HfW2S8 [P-3m1] by r2SCAN+D3(BJ) (remark: without LO-TO splitting) -> highest Γ-point phonon frequency 542 cm-1
L12 VPd3, (001) in-plane biaxial strain of -1% by PBEsol+DMFT -> calculated band gap 0.00 eV
MnSO4 (manganese sulphate) [No. 63], (001) in-plane biaxial strain of -2.4% by PET-OMat-S (machine-learned potential) -> lowest zone-center optical phonon frequency (negative if imaginary) 48.95 cm-1
Co5CuAl4 [No. 123], at p = 10 GPa by r2SCAN -> volume 10.7 A^3/atom
SiH8 [I-4m2], at 1 GPa by G0W0+BSE -> Eb (lowest direct exciton) 2.133 eV, lowest bright exciton energy 9.097 eV, index of refraction n at a wavelength of 589 nm accounting for electron-hole attraction 1.543
Pd2AgSn [No. 123] by PBEsol -> crystallographic density Dx 11.15 g/cm³, mean NN distance 2.809 Å, lattice parameter a 4.166 Å, c lattice constant 3.769 Å, average Ag-site bond length (12 nearest neighbors) 2.855 Å
NaInHfF6 [No. 149] by r2SCAN -> formation enthalpy -3.38 eV/atom
Ga2SiGeO6 [P31m], at 9 GPa by PBEsol -> volume 11.4 A^3/atom
HfCrN [No. 129], +2% axial strain in the [001] direction by HSE06 -> calculated band gap 0.00 eV
PbNi2F6 [No. 162] by MS-PBEl -> magnetic moment per atom 0.44 μ_B/atom
InBiTe2 [No. 15] by PBEsol -> volume 33.2 A^3/atom
K4Ag3AuZr2S8 [No. 5], +1.6% axial strain in the [001] direction by HSE06 (remark: doubtful) -> harmonic mean of the directional hole effective masses 0.746 m_0
OsCoSn4 [No. 97] by PBEsol+SOC -> near-Fermi-level density of states (DOS, window half-width ≈ 0.2 eV) 0.576 states/eV per atom
TaRuCu2 [No. 59] by SevenNet-l3i5 (machine-learned potential) -> formation enthalpy -0.18 eV/atom
SbP3Se6 [No. 11] by evGW@r2SCAN -> calculated band gap 0.68 eV
VNi [No. 51] by HSE06 -> calculated band gap 0.00 eV
Zr3NbMg2C2 [No. 187] by HSE06 (remark: doubtful: it includes the strain energy of another functional's geometry) -> ΔE relative to the P3m1 ordered structure (17% unlike pairs) -7.414 meV per atom
ZnIrBr6 [P-3] by HSE06 (remark: doubtful: it includes the strain energy of another functional's geometry) -> formation enthalpy -0.51 eV/atom
Y2Pd3ZnSi4 [No. 115], (001) in-plane biaxial strain of -2% by OFR2 (remark: doubtful) -> strain energy Es 2.013 meV per atom
FeMn6Pd [No. 25] by optB88-vdW -> magnetic moment per atom 0.00 μ_B/atom
tetragonal CHN [No. 107], at p = 1 GPa by HSE06+D3 -> volume 12.3 A^3/atom
PdCu4 [No. 84], (001) in-plane biaxial strain of +1.2% by MEAM (force field) -> strain energy Es 1.300 meV per atom, average in-plane stress (σxx + σyy)/2 (tensile > 0) 1.376 GPa
Ba2AuN [No. 63], (001) in-plane biaxial strain of -1% by MACE-MPA-0 (machine-learned potential) -> strain energy Es 1.228 meV per atom, average in-plane stress (σxx + σyy)/2 (tensile > 0) -0.696 GPa
Cu2Ga4S6IBr [P1] by PBEsol -> conduction-band effective mass 0.20 m_0